First-principles data

Au₁₄ZnSn in P4/mmm, tetragonal / r2SCAN / bare intraband plasma frequency ħω_p 6.78 eV / minimum Drude plasma frequency over polarization directions 6.48 eV / LSPR quality factor −ε′/ε″ (λ = 633 nm) 1.7 / solar absorptance of an opaque sample 22 % / daylight transmittance of a 10 nm film 45 % / width of the energy range where the principal components of Re ε differ in sign 0.00 eV